Computed values

N vacancy in a sandwich of amorphous Al2O3 between TiN(001) electrodes, site in the electrode's interface layer (interface 1), CN(Al) = 1, CN(Ti) = 5, 8.6×10¹³ cm⁻² by PBEsol (remark: one site in one model; only its sign was checked against measurements) -> ΔΦe, positive for increasing effective work function -0.03 eV
N vacancy in a TiN(001)–a-SiO2–TiN(001) sandwich containing 1.7 surplus O atoms per nm², within the electrode, d = 4.2 Å from interface 1, site with 6 Ti bonds, 8.6×10¹³ cm^-2 by PBEsol (remark: one site in one model; only its sign was checked against measurements) -> ΔΦe, positive for increasing effective work function 0.00 eV
Al on Ta's site in a stack of monoclinic HfO2(001) between TaN(001) electrodes, in the electrode's outer plane at interface 1, at a site bonded to 4 N + 1 O, 7.5×10¹³ per cm² by LAK (remark: one site in one model; includes a wider rearrangement of the stack; another form of the defect shifts it differently; only its sign was checked against measurements) -> ΔΦe, positive for increasing effective work function -0.15 eV
interstitial H in a stack of amorphous HfO2 between W(110) electrodes with 6.2 more O per nm², electrode side of interface 1, 3.8 Å from the interface, 8.8×10¹³ /cm² by LAK (remark: one site in one model; only its sign was checked against measurements) -> ΔΦe, positive for increasing effective work function 0.00 eV
Cl on O's site in a stack of monoclinic ZrO2(010) between TiN(001) electrodes with 5.5 more O per nm², 2.1 Å from the terminating plane of the electrode at interface 1, local bonding 1 Ti + 2 Zr, density per area 9.2×10¹³ cm⁻² by r²SCAN (remark: one site in one model; only its sign was checked against measurements) -> ΔΦe, positive for increasing effective work function -0.06 eV
Si on Zr's site in a stack of orthorhombic Hf0.5Zr0.5O2 between TiN(111) electrodes, 2.1 Å from the electrode's outer plane at interface 1, at a site bonded to 6 O, 6.3×10¹³ per cm² by PBEsol (remark: one site in one model; the defect moves or rebonds away from this site; includes another atom's leaving its site; includes a wider rearrangement of the stack; the oxide holds a little charge at the Fermi level; only its sign was checked against measurements) -> ΔΦe, positive for increasing effective work function 0.04 eV
O on N's site in a stack of monoclinic HfO2(010) between TiN(001) electrodes with 3.7 more O per nm², interface 1, first electrode layer from the oxide, 5 titanium neighbours, N = 9.4×10¹³ cm⁻² by r²SCAN (remark: one site in one model; only its sign was checked against measurements) -> ΔΦe, positive for increasing effective work function -0.02 eV
interstitial H in a stack of amorphous HfO2 and amorphous SiO2 between TiN(001) electrodes with 1.7 more O per nm², 3.2 Å inside the electrode from interface 1 (with the amorphous HfO2), 8.6×10¹³ per cm² by LAK (remark: one site in one model; only its sign was checked against measurements) -> ΔΦe, positive for increasing effective work function -0.02 eV
F on O's site in a stack of orthorhombic Hf0.5Zr0.5O2 between W(001) electrodes, 2.2 Å from the electrode's outer plane at interface 2, at a site bonded to 1 W + 2 Zr, 7.5×10¹³ per cm² by PBEsol (remark: one site in one model; includes a wider rearrangement of the stack; the oxide holds a little charge at the Fermi level; only its sign was checked against measurements) -> ΔΦe, positive for increasing effective work function 0.00 eV
N-for-O substitution in the amorphous Al2O3 layer of an Mo(110)-electrode stack, 1.1 Å from the terminating plane of the electrode at interface 1, local bonding 1 Al + 3 Mo, density per area 8.9×10¹³ cm⁻² by PBEsol (remark: one site in one model; only its sign was checked against measurements) -> ΔΦe, positive for increasing effective work function 0.00 eV
interstitial H in a heterostructure of amorphous Ta2O5 between TiN(001) electrodes carrying 5.2 extra O per square nanometre, interface #1, 2.4 Å from the electrode's outermost atomic layer, 8.6×10¹³/cm² by PBEsol (remark: one site in one model; only its sign was checked against measurements) -> ΔΦe, positive for increasing effective work function -0.09 eV
Ti_Hf substitutional defect in the Ti3AlC(001)/m-HfO2(001)/Ti3AlC(001) heterostructure, 3.0 Å from the electrode's outer plane at interface 1, at a site bonded to 6 O, 7.5×10¹³ per cm² by r²SCAN (remark: one site in one model; another form of the defect shifts it differently; only its sign was checked against measurements) -> ΔΦe, positive for increasing effective work function 0.18 eV
Ru on Si's site in a stack of amorphous SiO2 between Ru(0001) electrodes with 1.1 more O per nm², 2.1 Å from the electrode's outer plane at interface 1, at a site bonded to 4 O, 10.5×10¹³ per cm² by PBEsol (remark: one site in one model; includes another atom's leaving its site; only its sign was checked against measurements) -> ΔΦe, positive for increasing effective work function 0.65 eV
Al-for-Hf substitution in the amorphous HfO2 layer of an Pt(111)-electrode stack, interface 1, a-HfO2 side, 3.1 Å from the electrode's surface plane, site bonded to 6 O, 9.9×10¹³ /cm² by r²SCAN (remark: one site in one model; only its sign was checked against measurements) -> ΔΦe, positive for increasing effective work function 0.17 eV
Al on Hf's site in a stack of monoclinic HfO2(010) between Mo(110) electrodes, 2.9 Å from the electrode's outer plane at interface 1, at a site bonded to 1 Mo + 5 O, 9.4×10¹³ per cm² by r²SCAN (remark: one site in one model; includes another atom's leaving its site; only its sign was checked against measurements) -> ΔΦe, positive for increasing effective work function -0.03 eV
interstitial N in a stack of amorphous Al2O3 between W(110) electrodes with 6.2 more O per nm², interface #1, 1.3 Å from the electrode's outermost atomic layer, 8.8×10¹³/cm² by HSE06 (remark: one site in one model; the defect moves or rebonds away from this site; includes a wider rearrangement of the stack; another form of the defect shifts it differently; only its sign was checked against measurements) -> ΔΦe, positive for increasing effective work function 0.16 eV